First-principles data

BaCuSn in P-6m2
functional: GGA-PBEsol
remark: without LO-TO splitting
maximum zone-center phonon frequency (no LO-TO splitting): 188 cm-1

Sc3HfZr2Ni6 in C2/m, -1% biaxial strain in the (001) plane
functional: r²SCAN
remark: without LO-TO splitting
maximum zone-center phonon frequency (no LO-TO splitting): 254 cm-1